r2SCAN+rVV10 gives AlInS3 in Cmc2_1 a Pugh's ratio B/G of 2.14, a longitudinal speed of sound of 4.46 km s⁻¹, a transverse speed of sound of 2.40 km s⁻¹, a mean sound velocity v_m of 2.68 km s⁻¹, a Debye temperature of 289 K and a minimum lattice thermal conductivity κ_min of 0.68 W/mK. r2SCAN predicts that La5Y3 in Pmmm (remark: metallic, and in good metals electrons carry most of the heat) has a Pugh's ratio B/G of 1.52, a longitudinal speed of sound of 3.07 km s⁻¹, a transverse speed of sound of 1.82 km s⁻¹, a mean sound velocity v_m of 2.01 km s⁻¹, a Debye temperature of 181 K and a minimum lattice thermal conductivity κ_min of 0.34 W/mK. r2SCAN predicts that CoMoTi2 in Fm-3m (remark: metallic, and in good metals electrons carry most of the heat) has a Pugh's ratio B/G of 2.28, a longitudinal speed of sound of 6.08 km s⁻¹, a transverse speed of sound of 3.20 km s⁻¹, a mean sound velocity v_m of 3.58 km s⁻¹, a Debye temperature of 440 K and a minimum lattice thermal conductivity κ_min of 1.2 W/mK. r2SCAN predicts that C3Ca3Se in P1 has a Pugh's ratio B/G of 2.44, a longitudinal speed of sound of 5.36 km s⁻¹, a transverse speed of sound of 2.76 km s⁻¹, a mean sound velocity v_m of 3.09 km s⁻¹, a Debye temperature of 350 K and a minimum lattice thermal conductivity κ_min of 0.88 W/mK.